Simulation summary

Within DFT-PBEsol, Sn2GeSiO8 in C2, No. 5 (-1.5% biaxial strain in the (001) plane, other dimensions held) is found to have an effective mass of electrons of 0.45 m_0.
Within PBEsol+D3(BJ), InGaSe2 in P-6m2, No. 187 is found to have an effective mass of electrons of 0.09 m_0.
Within r²SCAN+D3(BJ), NaCu3O2 in R-3m, No. 166 (at 2.5 GPa) is found to have an effective mass of electrons of 2.43 m_0.
SnSi4C5 in P3m1 (+0.75% biaxial strain in the (0001) plane) was studied in DFT-r2SCAN, where its effective mass of electrons equals 0.33 m_0.
Within DFT-PBE, RbLiCu2Te2 in P-3m1, No. 164 is found to have an effective mass of electrons of 0.13 m_0.
Ga5InN6 in P3m1, No. 156 (-1% biaxial strain in the (0001) plane) was studied in r²SCAN+rVV10, where its effective mass of electrons equals 0.17 m_0.
GeC2O6 in C2 was studied in vdW-DF-cx, where its effective mass of electrons equals 0.77 m_0.
Within DFT-PBEsol, Sr2ZrSnO6 in I4/m, No. 87 is found to have an effective mass of electrons of 0.51 m_0.
CaPbSn2O6 in Pmm2, No. 25 was studied in mBJ, where its effective mass of electrons equals 0.32 m_0.
Within MS2, cubic BAs in F-43m (at 3 GPa) is found to have an effective mass of electrons of 0.29 m_0.
HfZrTi2O8 in Cmm2 (+0.5% uniaxial strain along [100]) was studied in DFT-r2SCAN (remark: doubtful), where its effective mass of electrons equals 3.42 m_0.
SnHfS4 in P-3m1 was studied in AM05, where its effective mass of electrons equals 0.44 m_0.
Within PBEsol+U, Sr2ZrTiO6 in Amm2, No. 38 is found to have an effective mass of electrons of 0.70 m_0.
In experiments on SrTiO3 (Pm-3m), the electron mass is 1.3 m_e (density-of-states, degenerate n-type, Schottky barrier tunnelling). cubic SrTiO3 in Pm-3m was studied in DFT-r2SCAN, where its effective mass of electrons equals 0.59 m_0.
YIn2AlN4 in Pm, No. 6 was studied in DFT-PBE, where its effective mass of electrons equals 0.15 m_0.
Within r²SCAN+D3(BJ), InGaS2 in P6_3mc, No. 186 (-1.5% biaxial strain in the (0001) plane) (remark: doubtful) is found to have an effective mass of electrons of 0.49 m_0.